| crystal | space group | system | theory | remark | near-Fermi-level density of states (DOS, window half-width ≈ 0.4 eV) [states/eV per atom] |
|---|---|---|---|---|---|
| Ca₅GaGe₂ | No. 140 | Si_Ge, 1 in 8 | optPBE-vdW | - | 0.655 |
| Nb₂O₈RuW | No. 65 | - | vdW-DF3-opt2 | - | 0.317 |
| HfS₂TaTe₂ | No. 156 | F_S (next to 3 Ta), 1 in 8 | rVV10 | doubtful: a reported test of magnetic order or of stability may not show what is said of it | 0.430 |
| YPd2Si | P63/mmc | neutral Y interstitial, 32-atom cell | r2SCAN | - | 0.483 |